First-principles data

vacuum-separated ZrO2 (001) slab containing 3 cation planes and constructed from the non-centrosymmetric orthorhombic structure (space group Pca2_1), polar axis c, 1×2 cell, with 1 × (O²⁻ added on the positive face and O²⁻ taken off on the negative face) per 53 Å² cell | r²SCAN+rVV10 (remark: not checked against measurements; it may have no barrier to the lower form; only metastable) | mean bond length of O bound to 2 cations (at the polarization's negative face): 2.01 Å | mean Bader charge of O bound to 2 cations (at the polarization's negative face): -1.22 e | mean bond length of O bound to 3 cations (at the polarization's negative face): 2.19 Å | mean Bader charge of O bound to 3 cations (at the polarization's negative face): -1.33 e | mean bond length of O bound to 4 cations (at the polarization's negative face): 2.20 Å | mean Bader charge of O bound to 4 cations (at the polarization's negative face): -1.37 e
vacuum-separated Hf0.5Zr0.5O2 (111) slab containing 4 cation planes and constructed from the nonpolar orthorhombic structure (space group Pbcn), indexed on a 4.9 × 5.7 × 5.2 Å cell, Hf and Zr in alternate planes, bare | r²SCAN+rVV10 (remark: not checked against measurements; it may have no barrier to the lower form; only metastable) | mean bond length of O bound to 2 cations (at the face with the higher vacuum level): 1.98 Å | mean Bader charge of O bound to 2 cations (at the face with the higher vacuum level): -1.26 e | mean bond length of O bound to 3 cations (at the face with the higher vacuum level): 2.13 Å | mean Bader charge of O bound to 3 cations (at the face with the higher vacuum level): -1.36 e
T-phase (P42/nmc) HfO2 (112) film with 3 layers of metal ions and vacuum on both sides, indexed on a 3.6 × 3.6 × 5.2 Å cell, bare, held to its symmetry | r²SCAN+rVV10 (remark: not checked against measurements; keeps its phase only while its symmetry is held) | mean bond length of O bound to 2 cations (at the surface): 2.01 Å | mean Bader charge of O bound to 2 cations (at the surface): -1.27 e
substrate-free TiO2 film (tetragonal rutile, P42/mnm) with (110) orientation and 4 layers of cations, 2×1 cell, with 4 H2O taken up on each face per 38 Å² cell | r²SCAN+rVV10 (remark: not checked against measurements) | mean bond length of O bound to 2 cations (at the surface): 1.85 Å | mean Bader charge of O bound to 2 cations (at the surface): -1.09 e | mean bond length of O bound to 3 cations (at the surface): 1.96 Å | mean Bader charge of O bound to 3 cations (at the surface): -1.19 e | mean bond length of OH bound to 1 cation (at the surface): 1.96 Å | mean Bader charge of OH bound to 1 cation (at the surface): -0.62 e